| Compound | Theory | Remark | Calculated optical band gap E$_g$ from the Tauc plot [eV] | Refractive index n at λ = 633 nm |
|---|---|---|---|---|
| amorphous indium tin silicon oxide (In$_{0.49}$Sn$_{0.28}$Si$_{0.23}$O$_{1.755}$) | r2SCAN with HSE06's shift | a learned potential made the glass | 2.683 | 1.959 |